Calculated properties

According to TASK on r2SCAN geometries, P63mc GaN containing 2.7×10²¹ cm⁻³ of Si_Ga substitutional defects (6.25% of Ga sites) (periodic charge-neutral doping, pristine r2SCAN lattice constants, SOC not included) (remark: not checked against measurements) has an electron–dopant scattering potential (rms matrix element × cell volume) for states 0.61 Å⁻¹ apart and 1.21 eV from the band edge of 37 eV Å³.

According to PBEsol on HSE06 geometries, the Zn–C complex (Zn_Si–C_Si) in Si (charge 0, spin 1, about C3v symmetry, nucleus: Si with 4 Si at 2.35 to 2.37 Å, 2.35 Å from the atom with the most spin, mean of 3 alike) (remark: the isotropic part lacks core polarization) has an isotropic HFCC of ²⁹Si of 2.05 MHz and a ²⁹Si anisotropic hyperfine parameter b (with A∥ = a + 2b) of -0.60 MHz.

At the harmonic transition-state theory on optB88-vdW//rev-vdW-DF2 level, the reaction CH3C(C)CH2* → CH3C(C)CH* + H* on Rh(111) (remark: the same calculation in rev-vdW-DF2 missed its lab check on barriers) shows a log10 of the forward rate coefficient in s⁻¹ at 200 °C of 7.6, a log10 of the forward rate coefficient in s⁻¹ at 300 °C of 8.6, a log10 of the forward rate coefficient in s⁻¹ at 400 °C of 9.3 and a log10 of the backward rate constant in site⁻¹ s⁻¹ at 300 °C and unit coverages of 8.2.

At the ωB97M-V//r2SCAN+rVV10 with a CCSD(T) cluster correction level, the reaction O-H* + SiMe3(NMe2) → O-SiMe3* + HNMe2 (first ligand exchange) on dried amorphous SiO2, with strained, exposed Si and 1.4 free OH per nm² (1.45 nm² simulation cell) (remark: not checked against measurements; a more strongly bound state lies off this path; one patch of a glass that a learned potential made) shows a ΔE_ads before reaction (negative if bound) of -1.02 eV.

According to r2SCAN+rVV10, perovskite-type LaScO₃ (pseudomorphic (001) layer, equibiaxial strain +2%, crystal symmetry P21/m) (remark: not checked against measurements) has an average bond length at the La sites of 2.526 Å, a d_min of La bonds of 2.386 Å, a La effective coordination number of 6.4, a maximum lanthanum offset with respect to its site in the ideal structure of 0.27 Å, an average bond length at the Sc sites of 2.116 Å and a d_min of Sc bonds of 2.071 Å.

At the r2SCAN+rVV10 level, Ca in place of Ga at the 180° domain wall on (10-10) in wurtzite GaN (the zigzag inversion boundary IDB*, charge -1, one defect per 99 Å² of wall, wall moving held flat) (remark: not checked against measurements) shows a pristine-wall migration barrier for the same area of wall of 3.439 eV.

According to LAK on r2SCAN geometries, a Zn atom (bonded to 4 O; 2.04 Å from the defect) at an O vacancy holding one H (charge -1; as H on metal; the missing O was bonded to 2 Ga and 2 Zn; nearest metals Zn at 2.0 Å, Ga at 2.0 Å, Zn at 2.0 Å, Ga at 2.4 Å and Zn at 3.3 Å) in non-crystalline InGaZnO₄ (remark: such values missed their lab check; a learned potential made the glass; metals trap two of the electrons, and in HSE06 such forms are almost never as stable as charge +1) has an electric quadrupole interaction constant C_Q(⁶⁷Zn) of 30.0 MHz.

At the PBEsol on r2SCAN+rVV10 geometries level, a free-standing (001) slab of polar orthorhombic (Pca21) Hf₀.₅Zr₀.₅O₂ with 8 cation layers (polar axis ∥ c, alternating Hf/Zr planes, relaxed in-plane cell, as-cut areas, clean, +/− faces from as-cut P) (remark: not checked against measurements) shows a parent-crystal ΔE vs. bulk monoclinic (P21/c) of 55.8 meV per cation.

At the r2SCAN with HSE06 band edges level, a substitutional Hf impurity at the Al site in ordered Sc₀.₁₂₅Al₀.₈₇₅N [Cm, #8] (ordered alloy, Wyckoff position 2a, coordinated by 4 N at an average distance of 1.91 Å) (remark: a further charge may be stable; this method missed its lab check) shows a q_max (stable charge states) of 1 e and a lowest stable charge state of 0.00 e.

According to transition-state theory on r2SCAN+rVV10, a single W adatom on Cu(100) with Al in a quarter of its top layer (remark: not checked against measurements; the adatom is metastable, as it's lower once it enters or rearranges the surface; functionals disagree on its spin; the added element's arrangement is assumed) has a k_hop per path along the easiest direction (T = 25 °C) of 0.96 s⁻¹, a k_hop per path along the easiest direction (T = 100 °C) of 300 s⁻¹, a k_hop per path along the easiest direction (T = 250 °C) of 210000 s⁻¹ and a k_hop per path along the easiest direction (T = 400 °C) of 8e+06 s⁻¹.

At the PBEsol + Boltzmann transport level, Ti adatom on bcc Mo(100), one per surface cell (cell cross-section parallel to the surface: 159 Å²) (remark: the same calculation in r2SCAN missed its lab check; the bare face reconstructs in this cell) shows a drift-momentum loss fraction 1 − p on electron scattering (specular = 0) of 0.696, a (ρ − ρ_bulk)·d per surface of a thick film of 8.53 μΩ cm nm, a diffuse scattering cross section per defect of 11.6 Å² and a surface-defect resistivity increase times thickness, referred to the clean surface, per 1 nm⁻² of defects of 1.43 μΩ cm nm.

According to r2SCAN+rVV10, one Ti atom on suspended single-layer h-BN with a 21.8° tilt GB made of 5-7 rings, N-N bonded (remark: this method missed its lab check) has an adsorption energy at the most stable site, relative to the isolated atom (positive = bound) of 3.42 eV, an energy of the Ti atom at its global minimum site, bulk Ti as reference of 1.45 eV and a most favourable site energy, adatom on the perfect sheet taken as zero of -2.59 eV.